| Compound | Space group | Functional | Result |
|---|---|---|---|
| hexagonal Al2C | P6_3/mmc, hexagonal | r²SCAN shifted to the HSE06 gap | refractive index in the long-wavelength limit 3.53; high-frequency dielectric constant ε∞ 12.5; real refractive index (589 nm) 4.27; zero-frequency electronic birefringence Δn(0) 0.260; Δn at 589 nm 0.183; photon energy at which the direct absorption coefficient reaches 1 μm⁻¹ 1.17 eV |
| orthorhombic Tb2BaTe4 | Pnma, orthorhombic | r²SCAN+rVV10 shifted to the HSE06 gap | refractive index in the long-wavelength limit 2.77; high-frequency dielectric constant ε∞ 7.66; real refractive index (589 nm) 3.22; zero-frequency electronic birefringence Δn(0) 0.068; Δn at 589 nm 0.189; photon energy at which the direct absorption coefficient reaches 1 μm⁻¹ 2.08 eV |
| RbCa2Ta3O10 | P4/mmm | r²SCAN shifted to the HSE06 gap | refractive index in the long-wavelength limit 1.94; high-frequency dielectric constant ε∞ 3.75; real refractive index (589 nm) 1.97; zero-frequency electronic birefringence Δn(0) 0.055; Δn at 589 nm 0.054; Abbe number (νd) 35 |
| RhPS | P213 | r²SCAN shifted to the HSE06 gap | refractive index in the long-wavelength limit 3.76; high-frequency dielectric constant ε∞ 14.1; real refractive index (589 nm) 4.45; photon energy at which the direct absorption coefficient reaches 1 μm⁻¹ 2.47 eV; computed absorption onset relative to the band gap 0.25 eV; photon energy at which the direct absorption coefficient reaches 10 μm⁻¹ 2.61 eV |
| orthorhombic CuYO3 | Pbcm, orthorhombic | r²SCAN shifted to the HSE06 gap | refractive index in the long-wavelength limit 2.37; high-frequency dielectric constant ε∞ 5.62; real refractive index (589 nm) 2.61; zero-frequency electronic birefringence Δn(0) 0.445; Δn at 589 nm 0.617; photon energy at which the direct absorption coefficient reaches 1 μm⁻¹ 2.86 eV |
| orthorhombic BiSr3O3Cl3 | Pnma, orthorhombic | r²SCAN shifted to the HSE06 gap | refractive index in the long-wavelength limit 1.82; high-frequency dielectric constant ε∞ 3.33; real refractive index (589 nm) 1.86; zero-frequency electronic birefringence Δn(0) 0.020; Δn at 589 nm 0.023; Abbe number (νd) 34 |
| monoclinic DyTb2Cs3S6 | C2/m, monoclinic | r²SCAN+rVV10 shifted to the HSE06 gap | refractive index in the long-wavelength limit 2.18; high-frequency dielectric constant ε∞ 4.75; real refractive index (589 nm) 2.28; zero-frequency electronic birefringence Δn(0) 0.058; Δn at 589 nm 0.074; Abbe number (νd) 15 |
| Rb2Na2HgAs2 | R-3m | r²SCAN+rVV10 shifted to the HSE06 gap | refractive index in the long-wavelength limit 2.41; high-frequency dielectric constant ε∞ 5.83; real refractive index (589 nm) 2.94; zero-frequency electronic birefringence Δn(0) 0.663; Δn at 589 nm 1.054; photon energy at which the direct absorption coefficient reaches 1 μm⁻¹ 1.82 eV |
| Sr2FeF6 | P21/c | r²SCAN+U shifted to the HSE06 gap | refractive index in the long-wavelength limit 1.49; high-frequency dielectric constant ε∞ 2.23; real refractive index (589 nm) 1.50; zero-frequency electronic birefringence Δn(0) 0.019; Δn at 589 nm 0.019; Abbe number (νd) 82 |
| triclinic C10H19NO6 | P1, triclinic | r²SCAN+rVV10 shifted to the HSE06 gap | refractive index in the long-wavelength limit 1.60; high-frequency dielectric constant ε∞ 2.57; real refractive index (589 nm) 1.62; zero-frequency electronic birefringence Δn(0) 0.028; Δn at 589 nm 0.030; Abbe number (νd) 71 |
| tetragonal Na2RbPSe4 | P-42_1c, tetragonal | r²SCAN+rVV10 shifted to the HSE06 gap | refractive index in the long-wavelength limit 2.15; high-frequency dielectric constant ε∞ 4.61; real refractive index (589 nm) 2.25; zero-frequency electronic birefringence Δn(0) 0.041; Δn at 589 nm 0.047; photon energy at which the direct absorption coefficient reaches 1 μm⁻¹ 3.20 eV |
| monoclinic lanthanum tantalum oxynitride | P2_1/c, monoclinic | r²SCAN shifted to the HSE06 gap | refractive index in the long-wavelength limit 2.81; high-frequency dielectric constant ε∞ 7.91; real refractive index (589 nm) 3.06; zero-frequency electronic birefringence Δn(0) 0.300; Δn at 589 nm 0.444; photon energy at which the direct absorption coefficient reaches 1 μm⁻¹ 2.65 eV |
| monoclinic BiNa7O6 | C2/m, monoclinic | r²SCAN shifted to the HSE06 gap | refractive index in the long-wavelength limit 1.78; high-frequency dielectric constant ε∞ 3.16; real refractive index (589 nm) 1.85; zero-frequency electronic birefringence Δn(0) 0.019; Δn at 589 nm 0.026; Abbe number (νd) 12 |
| cubic PaTl2SbO6 | Fm-3m, cubic | r²SCAN shifted to the HSE06 gap | refractive index in the long-wavelength limit 2.27; high-frequency dielectric constant ε∞ 5.16; real refractive index (589 nm) 2.35; Abbe number (νd) 19; photon energy at which the direct absorption coefficient reaches 1 μm⁻¹ 3.36 eV; computed absorption onset relative to the band gap 0.28 eV |
| rhombohedral DyNa3Br6 | R3, rhombohedral | r²SCAN+rVV10 shifted to the HSE06 gap | refractive index in the long-wavelength limit 1.75; high-frequency dielectric constant ε∞ 3.06; real refractive index (589 nm) 1.78; zero-frequency electronic birefringence Δn(0) 0.001; Δn at 589 nm 0.001; Abbe number (νd) 32 |
| monoclinic VBrCl3 | P2_1/m, monoclinic | r²SCAN+U+rVV10 shifted to the HSE06 gap | refractive index in the long-wavelength limit 1.90; high-frequency dielectric constant ε∞ 3.62; real refractive index (589 nm) 2.00; zero-frequency electronic birefringence Δn(0) 0.085; Δn at 589 nm 0.126; photon energy at which the direct absorption coefficient reaches 1 μm⁻¹ 2.91 eV |
| triclinic WMg2AgO6 | P1, triclinic | r²SCAN shifted to the HSE06 gap | refractive index in the long-wavelength limit 2.47; high-frequency dielectric constant ε∞ 6.08; real refractive index (589 nm) 1.77; zero-frequency electronic birefringence Δn(0) 0.396; Δn at 589 nm 0.567; photon energy at which the direct absorption coefficient reaches 1 μm⁻¹ 1.39 eV |
| monoclinic C9H7AgN2 | P2_1, monoclinic | r²SCAN+rVV10 shifted to the HSE06 gap | refractive index in the long-wavelength limit 1.89; high-frequency dielectric constant ε∞ 3.58; real refractive index (589 nm) 1.97; zero-frequency electronic birefringence Δn(0) 0.392; Δn at 589 nm 0.476; Abbe number (νd) 15 |
| tetragonal NaMg4As3O12 | I-42d, tetragonal | r²SCAN shifted to the HSE06 gap | refractive index in the long-wavelength limit 1.70; high-frequency dielectric constant ε∞ 2.89; real refractive index (589 nm) 1.72; zero-frequency electronic birefringence Δn(0) 0.036; Δn at 589 nm 0.038; Abbe number (νd) 58 |
| rhombohedral RuCa4O6 | R-3c, rhombohedral | r²SCAN shifted to the HSE06 gap | refractive index in the long-wavelength limit 2.10; high-frequency dielectric constant ε∞ 4.41; real refractive index (589 nm) 2.24; zero-frequency electronic birefringence Δn(0) 0.026; Δn at 589 nm 0.006; photon energy at which the direct absorption coefficient reaches 1 μm⁻¹ 2.13 eV |
| triclinic C10H22Cl2N2O4 | P-1, triclinic | r²SCAN+rVV10 shifted to the HSE06 gap | refractive index in the long-wavelength limit 1.57; high-frequency dielectric constant ε∞ 2.47; real refractive index (589 nm) 1.59; zero-frequency electronic birefringence Δn(0) 0.140; Δn at 589 nm 0.148; Abbe number (νd) 62 |
| tetragonal In4MnCdSe8 | P-4, tetragonal | r²SCAN+rVV10 shifted to the HSE06 gap | refractive index in the long-wavelength limit 2.57; high-frequency dielectric constant ε∞ 6.59; real refractive index (589 nm) 2.92; zero-frequency electronic birefringence Δn(0) 0.023; Δn at 589 nm 0.053; photon energy at which the direct absorption coefficient reaches 1 μm⁻¹ 2.02 eV |
| orthorhombic PaPtRbSe3 | Cmcm, orthorhombic | r²SCAN+rVV10 shifted to the HSE06 gap | refractive index in the long-wavelength limit 2.92; high-frequency dielectric constant ε∞ 8.55; real refractive index (589 nm) 3.97; zero-frequency electronic birefringence Δn(0) 0.658; Δn at 589 nm 2.352; photon energy at which the direct absorption coefficient reaches 1 μm⁻¹ 1.53 eV |
| monoclinic TcCeBaN4 | P2_1/m, monoclinic | r²SCAN shifted to the HSE06 gap | refractive index in the long-wavelength limit 2.47; high-frequency dielectric constant ε∞ 6.12; real refractive index (589 nm) 2.74; zero-frequency electronic birefringence Δn(0) 0.163; Δn at 589 nm 0.585; photon energy at which the direct absorption coefficient reaches 1 μm⁻¹ 1.94 eV |
| rhombohedral ReBaLi3N3 | R-3, rhombohedral | r²SCAN shifted to the HSE06 gap | refractive index in the long-wavelength limit 2.97; high-frequency dielectric constant ε∞ 8.84; real refractive index (589 nm) 2.74; zero-frequency electronic birefringence Δn(0) 0.259; Δn at 589 nm 0.526; photon energy at which the direct absorption coefficient reaches 1 μm⁻¹ 1.58 eV |
| orthorhombic C5H5NO5S | P2_12_12_1, orthorhombic | r²SCAN+rVV10 shifted to the HSE06 gap | refractive index in the long-wavelength limit 1.63; high-frequency dielectric constant ε∞ 2.65; real refractive index (589 nm) 1.64; zero-frequency electronic birefringence Δn(0) 0.111; Δn at 589 nm 0.118; Abbe number (νd) 64 |
| monoclinic Tm5ErN6 | C2/m, monoclinic | r²SCAN shifted to the HSE06 gap | refractive index in the long-wavelength limit 2.92; high-frequency dielectric constant ε∞ 8.51; real refractive index (589 nm) 3.06; zero-frequency electronic birefringence Δn(0) 0.000; Δn at 589 nm 0.002; photon energy at which the direct absorption coefficient reaches 1 μm⁻¹ 1.55 eV |
| YAuOTe | P4/nmm | r²SCAN shifted to the HSE06 gap | refractive index in the long-wavelength limit 3.10; high-frequency dielectric constant ε∞ 9.61; real refractive index (589 nm) 3.20; zero-frequency electronic birefringence Δn(0) 0.120; Δn at 589 nm 0.766; photon energy at which the direct absorption coefficient reaches 1 μm⁻¹ 1.54 eV |
| monoclinic ordered Cs0.6Rb0.4Br | C2/m, monoclinic | r²SCAN+rVV10 shifted to the HSE06 gap | refractive index in the long-wavelength limit 1.62; high-frequency dielectric constant ε∞ 2.61; real refractive index (589 nm) 1.64; zero-frequency electronic birefringence Δn(0) 0.001; Δn at 589 nm 0.001; Abbe number (νd) 38 |
| orthorhombic CuYTe2 | Pnma, orthorhombic | r²SCAN+rVV10 shifted to the HSE06 gap | refractive index in the long-wavelength limit 3.18; high-frequency dielectric constant ε∞ 10.1; real refractive index (589 nm) 4.38; zero-frequency electronic birefringence Δn(0) 0.130; Δn at 589 nm 0.564; photon energy at which the direct absorption coefficient reaches 1 μm⁻¹ 1.68 eV |
| rhombohedral FrIF6 | R-3, rhombohedral | r²SCAN shifted to the HSE06 gap | refractive index in the long-wavelength limit 1.65; high-frequency dielectric constant ε∞ 2.73; real refractive index (589 nm) 1.68; zero-frequency electronic birefringence Δn(0) 0.008; Δn at 589 nm 0.006; Abbe number (νd) 27 |
| Tl6CdCl8 | Fm-3m | r²SCAN+rVV10 shifted to the HSE06 gap | refractive index in the long-wavelength limit 1.97; high-frequency dielectric constant ε∞ 3.89; real refractive index (589 nm) 2.04; Abbe number (νd) 18; photon energy at which the direct absorption coefficient reaches 1 μm⁻¹ 3.36 eV; computed absorption onset relative to the band gap 0.11 eV |